Formula & Symmetry & System & Theory & Quadrupole coupling eQVzz/h of ⁶⁹Ga [MHz] & Net spin on the atom (in its Voronoi cell) [electrons] \\
\hline
wurtzite GaN & #186 & $\mathrm{Fe_{Ga}}$-$\mathrm{Li_{i}}$ complex, charge 0, spin 2, about Cs symmetry, nucleus: Ga with 4 N at 1.91 to 1.97 Å, 3.19 Å from the atom with the most spin & PBEsol on HSE06 geometries & -6.87 & 0.010 \\
monoclinic Ga$_{2}$O$_{3}$ & - & $\mathrm{C_{O}}$-$\mathrm{Zn_{Ga}}$ complex, charge 0, spin 1/2, on the Ga site with 4 O at a mean 1.84 Å and the O site with 3 Ga at a mean 1.87 Å, about C1 symmetry, nucleus: Ga with 3 O at 1.84 to 1.88 Å and 1 C at 1.99 Å, 1.99 Å from the atom with the most spin & DD-PBE0 on HSE06 geometries & -33.3 & 0.020 \\